Computed values

Compound; Space group; Case; Functional; Remark; Result
Si0.5Ge0.5(100) passivated with OH on the Si end and H on the Ge end of every dimer, switching sides from one dimer to the next in the row; -; "C atom (in C11H24N3Zr; bonded to H, 2 C and Zr; one of 5 alike) of reacted ZrCp(NMe2)3 (turned into C11H24N3Zr (with H from the slab, on O)), surface coverage 0.82 nm⁻²"; r2SCAN ΔSCF on r2SCAN+rVV10 geometries; "not checked against measurements; one random arrangement of the alloy; other products may be lower"; "ΔEB(C 1s) relative to C(H, 2 C, Zr) in gaseous ZrCp(NMe2)3 -0.53 eV; initial-state part of the C 1s shift (relative to C bonded to H, 2 C and Zr in gaseous ZrCp(NMe2)3) 0.55 eV; final-state (screening) part of the C 1s shift (relative to C bonded to H, 2 C and Zr in gaseous ZrCp(NMe2)3) -1.08 eV"
tetragonal AlTiN2; I4_1/amd; In_Ti, alloy with an ordered atomic arrangement; PBEsol on r2SCAN geometries; not checked against measurements; solution energy of In relative to bulk In and bulk Ti 5.60 eV
zinc-blende InP; F-43m; P on In's site next to P on In's site, charge +2, atom: P with 4 P at 2.22 to 2.67 Å, part of the defect; r²SCAN; -; "net Bader charge on P in the ground state 0.06 e; Bader charge difference Δq of P (defective minus pristine crystal) 0.88 e"
acetic acid adsorbed on hydroxylated monoclinic ZrO2(-111), with 2.3 terminal OH, 2.3 bridging OH and 2.3 H2O per nm²; -; coverage 0.75 per nm², reacted: split into C2H3O2 (on Zr) and H (on O), 1 O-H bond opened; rev-vdW-DF2//r2SCAN+rVV10; "not checked against measurements; other products may be lower"; adsorption energy with surface reaction, referenced to the gas-phase molecule (exothermic negative) -1.53 eV
Ga vacancy near the pseudomorphic Al0.5Ga0.5N/GaN(0001) interface; -; in Al0.5Ga0.5N, 4.1 Å from interface 1 (GaN (0001), Ga face, against Al0.5Ga0.5N), 4 N first neighbours; HSE06; "one site in one model; a broken-symmetry spin state; this method missed its lab check"; disproportionation energy U_eff for 2 D^q → D^(q+1) + D^(q−1), q = 0 0.72 eV
uncovered TiN(100) surface; -; reaction WF6 → WF5* + F* (dissociative adsorption), 1.16 nm² surface cell; rev-vdW-DF2//r2SCAN+rVV10; "not checked against measurements; its electronic state is in doubt"; adsorption energy prior to reaction, negative for binding -2.94 eV
individual S atom on the (100) surface of Cu; -; -; transition-state theory on PBEsol with r2SCAN+rVV10's prefactor; the same calculation in r2SCAN+rVV10 missed its lab check on barriers; "hopping rate per path in the easiest direction at 25 °C 0.00010 s⁻¹; hopping rate per path in the easiest direction at 100 °C 0.23 s⁻¹; hopping rate per path in the easiest direction at 250 °C 1500 s⁻¹; hopping rate per path in the easiest direction at 400 °C 200000 s⁻¹"
tetragonal Al3Ti; I4/mmm; D022 structure, [001] tensile loading, all other stress components relaxed to zero; PBEsol; "the same calculation in r2SCAN missed its lab check; in r2SCAN an instability sets in before the peak"; ideal tensile strength (first maximum of the true stress) 26.7 GPa
CF2(a) → CF(a) + F(a) on the Pt(111) facet; -; -; rev-vdW-DF2; -; "C-F bond length in the transition state (breaking bond) 2.06 Å; rigid-slab imaginary frequency at the first-order saddle point, given as a positive number 240 cm^-1; net charge on the adsorbate at the saddle point (Bader partitioning) -0.48 e; zero-point energy contribution to the forward activation barrier -0.05 eV"
amorphous In-Ga mixed oxide with a molar In-to-Ga ratio of 1:5; -; "Ga atom (neighbours O at 1.86, 1.89 and 1.92 Å; H at 1.56 Å; nearest metal In at 3.12 Å; 1.56 Å from the defect) at an O vacancy holding one H (charge +1; as H on metal; the missing O was bonded to 1 In and 2 Ga; nearest metals Ga at 1.8 Å, In at 2.3 Å, Ga at 3.0 Å, Ga at 3.6 Å and Ga at 3.7 Å)"; HSE06 on r2SCAN geometries; "such values missed their lab check; a learned potential made the glass; includes a lasting rearrangement of the glass"; "⁷¹Ga C_Q -26.1 MHz; quadrupolar asymmetry parameter ηQ 0.78"
clean tungsten (110) surface; -; "reaction F* + SiF3* → SiF4 (ligand's removal by a reducing agent's fragment; following SiF4 → SiF3* + F*; the grafted Si is bonded to three W of the surface), 1.13 nm² surface cell"; RPBE//r2SCAN+rVV10; "not checked against measurements; the saddle covers only part of the step"; "activation energy Ea 0.64 eV; reverse barrier from an intermediate 0.60 eV"
Al(CH3)3 on aluminum-terminated γ-TiAl(110) with a pre-existing iodine coverage of 6.6 atoms per nm²; -; surface cell area 1.37 nm²; RPBE//rev-vdW-DF2; "may include a further rebuilding of the surface; a rough estimate, and no saddle"; penetration barrier through the adlayer, relative to the gas-phase molecule 3.60 eV
amorphous InGaZnO_x (In/Ga/Zn molar ratio 4/1/1); -; O atom (bonded to 3 In and 1 Ga at 1.86 to 2.44 Å), pristine structure from quench run 7; r²SCAN; "such values missed their lab check; a learned potential made the glass"; "¹⁷O quadrupole coupling constant (C_Q) -2.59 MHz; quadrupolar asymmetry parameter ηQ 0.87"
bare Ir(111); -; "surface Ir atom (bonded to 9 Ir, and to Cl and Nb of the adsorbate; 0.1 Å above the adsorbate-free surface's top heavy atom; one of 2 alike) beside intact adsorbed NbCl5, coverage 0.98 per nm²"; r2SCAN+rVV10; -; "smallest bonded Ir–Ir distance 2.69 Å; largest bonded Ir–Ir distance 2.81 Å; surface–adsorbate Ir–Cl bond length 2.42 Å; surface–adsorbate Ir–Nb bond length 2.93 Å"
amorphous Ta2O5 with 4.7 OH per nm²; -; C atom (bonded to 3 H and C) of intact adsorbed EtOH, coverage 0.79 per nm²; PBEsol ΔSCF on r2SCAN+rVV10 geometries; "its lab check passed, but had no case like this; one small patch, and a learned potential made the glass; the surface is metastable, as it has a lower form"; C 1s core-level binding energy (CLBE, from the surface's pre-adsorption vacuum level, aligned to one measured peak) 289.90 eV
CuZn; Pm-3m; cleavage on the (100) plane, cut between atomic planes 1.46 Å apart, with Zn outermost on one side and Cu on the other; r²SCAN; -; "unrelaxed separation energy at an opening displacement of 1.05 Å 1.603 J/m2; unrelaxed separation energy at an opening displacement of 1.4 Å 2.121 J/m2; unrelaxed separation energy at an opening displacement of 1.9 Å 2.636 J/m2; unrelaxed separation energy at an opening displacement of 2.6 Å 3.023 J/m2; unrelaxed separation energy at an opening displacement of 3.6 Å 3.221 J/m2; unrelaxed cleavage energy at full separation 3.285 J/m2"